Q: What does r2SCAN molecular dynamics give for one impact of a neutral 50 eV Ar atom on chlorinated monoclinic HfO2(-111), with 2.3 terminal Cl and 6.9 bridging Cl per nm² (incident along the normal, aimed at a point 0.1 Å from the highest Hf atom, on a line that passes 0.10 Å from Hf at the top and 1.27 Å from O 1.5 Å below the top, slab at 0 K, depths below the host's highest atom, negative above it) (remark: one trajectory, not a mean)?
A: The distance from the projectile to the nearest atom at 26 fs is 1.41 Å, the distance from the projectile to the nearest atom at 33.8 fs is 2.18 Å, the distance from the projectile to the nearest atom at 40.7 fs is 2.46 Å, the distance from the projectile to the nearest atom at 47.4 fs is 2.85 Å, the distance from the projectile to the nearest atom at 60.6 fs is 3.68 Å and the distance from the projectile to the nearest atom at 67.1 fs is 4.00 Å.